Calculated properties

TaNbN2 (space group Imm2) (Imm2 order with 75% unlike pairs) was studied in LAK (remark: doubtful: it includes the strain energy of another functional's geometry), where its total energy minus that of the Imm2 configuration in which 58% of pairs are unlike equals 2.244 meV per atom.